dissociation of adsorbed Si2H6 into 2 adsorbed SiH3 on Mo(110) at a Si precoverage of 10.7 nm⁻², in-plane cell area 1.12 nm²; rev-vdW-DF2; Si···Si distance in the TS, breaking bond 2.52 Å; absolute value of the transition-state imaginary frequency, frozen slab 223 cm⁻¹; q_ads(TS), net Bader charge 0.03 e; ΔE_ZPE‡ for the forward reaction -0.02 eV
ZrCl4 adsorbed on α-cristobalite SiO2(101) with 4.9 Si-CH3 per nm², intact molecule, surface coverage 0.61 nm^-2; r²SCAN+rVV10; adsorption-induced deformation energy of the surface 0.01 eV; adsorbate strain energy (distortion/interaction analysis) 0.03 eV; interaction energy of adsorbate and substrate frozen in their adsorbed geometries -0.36 eV; non-local dispersion part of the adsorption energy -0.25 eV; adsorption-induced change in zero-point energy 0.01 eV; highest normal-mode wavenumber of the adsorbate in the harmonic approximation 419 cm⁻¹
gas-phase dissociation nPrNH2⁺ → CH3CH2CHNH2⁺ + H, parent molecule: propylamine; ωB97M-V//ωB97X-D3(BJ) (remark: not checked against measurements); D(0 K) 0.71 eV
the Σ67 (972)[-111] symmetric tilt grain boundary in bcc W; GGA-PBEsol (remark: the same calculation in r2SCAN missed its lab check); excess energy of the grain boundary per unit area 2.530 J/m²
Al(CH3)3Br* + TiBr3* → Al(CH3)2Br* + Ti(CH3)Br3* step on the (110) surface of Al3Ti with Al termination; r²SCAN+rVV10//rev-vdW-DF2 (remark: the same calculation in rev-vdW-DF2 missed its lab check; may include the slab's own magnetism; the program warned about an electronic state; close to its periodic image, so may depend on the cell's size; the saddle is only one stage's, and another may be higher; DFT didn't follow the whole path); activation energy E_a (reference: reactants adsorbed separately) 0.18 eV
gas-phase ligand exchange via proton transfer TaCl5 + HN(CH3)2 → Ta(N(CH3)2)Cl4 + HCl; PW6B95-D3(BJ)//ωB97X-D3(BJ) (remark: the same calculation in ωB97M-V missed its lab check on transition metals' reaction enthalpies); ΔH_rxn at 298 K 7.0 kJ mol⁻¹
4H-SiC [P63mc, #186], interstitial nitrogen (N_{i}), 4H polytype, charge -1, C1 symmetry, local vibrational mode: the highest of 2, an asymmetric C-N-Si stretch; r²SCAN; harmonic ¹⁴N → ¹⁵N isotope shift for the defect N atom -28.4 cm⁻¹; harmonic wavenumber shift on replacing ¹²C with ¹³C at a neighboring site 1.44 Å from the defect N atom -13.0 cm⁻¹
Si(001)-(2×1):H surface (termination intact outside the sites involved), band of the Si-Cl stretch of Cl bonded to Si (2 modes per cell) at the reacting site after the step SiH2Cl2(g) → SiH2Cl* + Cl* (at the two atoms of one dimer (bare Si and bare Ge)), in-plane cell area of 2.4 nm²; GGA-PBEsol (remark: not checked against measurements; the product may have lower forms); absolute IR intensity A per cell (E-field perpendicular to the surface) 53 km/mol
isolated Ta adatom on Pt(111); r²SCAN+rVV10 (remark: the program warned about an electronic state); shortest adatom–Pt bond length at the saddle point of the hop with the lowest activation energy 2.33 Å; height h at the TS of the most favorable hop, above the top atom of the clean surface 1.63 Å; Bader charge at the saddle point of the lowest-barrier hop 1.47 e; magnitude of the adatom's Hirshfeld spin moment at the transition state of the lowest-barrier hop 0.00 Bohr magnetons
CO on m-HfO2(-111) bearing 2.3 singly coordinated OH, 2.3 bridging OH and 2.3 molecular H2O per nm², intact molecule, surface coverage 0.76 nm^-2; rev-vdW-DF2//r²SCAN+rVV10 (remark: not checked against measurements); adsorption energy (negative if bound) -0.42 eV
amorphous In-Ga-Zn oxide (In:Ga:Zn = 2:1:1), O atom (bonded to 1 In, 1 Ga and 1 Zn; 1.89 Å from the defect) at interstitial H (charge +1; as a hydroxyl; nearest metals Ga at 2.4 Å, In at 2.7 Å, In at 2.8 Å, Ga at 2.9 Å and Zn at 3.0 Å); r²SCAN (remark: not checked against measurements; a learned potential made the glass; without the cell's charged background, about 0.2 eV higher per unit of positive charge; with the core hole its sign may differ); initial-state O 1s core-level binding energy shift relative to the O average in the defect-free film 0.02 eV; initial-state O 1s core-level binding energy shift relative to the same atom in the defect-free structure 0.30 eV
bare Ru(0001), O atom (bonded to Ru, and to 3 Ru of the surface) of intact adsorbed RuO4, coverage 0.99 per nm²; PBEsol ΔSCF on r²SCAN+rVV10 geometries (remark: its lab check passed, but had no case like this; partly dissociated, with a bond stretched by over 18%; at best metastable, as a reacted form is lower); binding energy E_b of the oxygen 1s level with respect to the Fermi energy after calibration to one experimental line 530.74 eV
amorphous In-Ga-Zn oxide (In:Ga:Zn = 2:2:1), Ga atom (bonded to 5 O; 2.71 Å from the defect) at interstitial H (charge +1; as a hydroxyl; nearest metals Ga at 2.5 Å, Ga at 2.5 Å, In at 2.6 Å, Ga at 2.7 Å and In at 3.1 Å); HSE06 on r²SCAN geometries (remark: such values missed their lab check; a learned potential made the glass); ⁷¹Ga quadrupole coupling constant (C_Q) 14.3 MHz
gas-phase dissociative electron attachment e⁻ + GaCl2(OtBu) → GaCl2 + OtBu⁻; PBE0-D3(BJ)//ωB97X-D3(BJ) (remark: not checked against measurements); thermochemical threshold E_th(0 K) 1.89 eV
gas-phase dissociative electron attachment e⁻ + ZrCl(OMe)2 → Zr(OMe)2 + Cl⁻; PBE0-D3(BJ)//ωB97X-D3(BJ) (remark: not checked against measurements; a ground state's spin is unsure); thermochemical threshold E_th(0 K) 1.94 eV
the reaction HCN* → CH* + N* on Rh(111) precovered with 2.0 CN per nm², 1.01 nm² cell; rev-vdW-DF2 (remark: not checked against measurements); Δ_rE for separately adsorbed species -0.70 eV
aqueous conversion of [Ga(C3H6NO2)(H2O)4]²⁺ (octahedral, singlet, ligand bound by 1 amine N and 1 carboxyl O) to [Ga(C3H7NO2)(OH)(H2O)3]²⁺ (octahedral, singlet, ligand bound by 2 carboxyl O, protonated at amine N), balanced by liquid water; ligand, in any protonation state: L-alaninate; PBE0-D3(BJ)/SMD//B3LYP-D4 with no outer waters (remark: not checked against measurements); change in standard Gibbs free energy at 25 °C 18.7 kJ mol⁻¹
B3-type Ga0.75Sc0.25N with B at 12.5% cation-site occupancy, zero stress, one Ga30Sc12B6N48 special quasirandom structure (SQS); r²SCAN+rVV10 (remark: not checked against measurements); energy difference from the wurtzite phase, E − E_wurtzite 42.4 meV per formula unit
AlI3 [P21/c, #14]; rev-vdW-DF2; nearest Al–I separation 2.496 Å
amorphous In-Ga-Zn oxide (In:Ga:Zn = 3:1:1), Zn atom (bonded to 4 O; 1.96 Å from the defect) at an O vacancy holding one H (charge +1; as H on metal; the missing O was bonded to 1 In and 3 Zn; nearest metals Zn at 2.0 Å, Zn at 2.1 Å, Zn at 2.4 Å, In at 2.5 Å and In at 3.0 Å); HSE06 on r²SCAN geometries (remark: such values missed their lab check; a learned potential made the glass); C_Q (e²qQ/h) of ⁶⁷Zn 27.7 MHz
amorphous indium gallium zinc oxide with an atomic ratio of In:Ga:Zn = 10:1:1, Ga atom (bonded to 4 O; 3.21 Å from the defect) at an O vacancy holding two H (charge +2; as one H on metal and a hydroxyl; the missing O was bonded to 3 In; nearest metals In at 1.8 Å, In at 2.3 Å, In at 2.3 Å, In at 3.2 Å and In at 3.6 Å); r²SCAN (remark: such values missed their lab check; a learned potential made the glass); ⁷¹Ga quadrupole coupling constant (C_Q) 12.2 MHz; η_Q 0.84
bare Mo(110) versus amorphous Ta2O5 with 4.7 OH per nm², initial uptake of MoO2Cl2 after the inhibitor aniline (100 Pa; a full layer wherever it stays), precursor at 10 Pa; transition-state theory on r²SCAN+rVV10 (no better than guessing on published processes) (remark: this method missed its lab check on sticking probabilities; first steps on ideal surfaces, not a film's selectivity; one patch of a glass that a learned potential made; the limits are for a further step that takes 1 s or no time; the slab has a lower form; this approach missed its lab check on selectivity; uptake on Mo(110) may be too high); lower limit of log_10[R_uptake(Mo(110))/R_uptake(Ta2O5)] at 250 °C 5.7; lower limit of log_10[R_uptake(Mo(110))/R_uptake(Ta2O5)] at 400 °C 2.4; lower limit of log_10[R_uptake(Mo(110))/R_uptake(Ta2O5)] at 550 °C 2.1; upper bound on log10 of the uptake-rate ratio, Mo(110) to Ta2O5, at 250 °C 22.4; upper bound on log10 of the uptake-rate ratio, Mo(110) to Ta2O5, at 400 °C 21.6; upper bound on log10 of the uptake-rate ratio, Mo(110) to Ta2O5, at 550 °C 20.9
adsorbate-free anatase TiO2(101), ligand transfer O* + SO2Cl2 → O-SO2Cl* + Cl*, which hands Cl to a top Ti atom (originally bonded to 5 O), surface area of 1.55 nm² per cell; ωB97M-V//r²SCAN+rVV10 (remark: not checked against measurements); reaction barrier with respect to the adsorbed reactant 1.35 eV; saddle-point energy relative to the separated reactants 0.60 eV; barrier height for the reverse reaction 2.35 eV; overall barrier (largest rise from any state to a later one) 1.35 eV
RuAl [Pm-3m, #221], substitutional rhodium impurity at the ruthenium site (Rh_{Ru}); r²SCAN + defect scattering theory (remark: not checked against measurements); dilute-limit defect resistivity per at.% 0.689 μΩ cm per at.%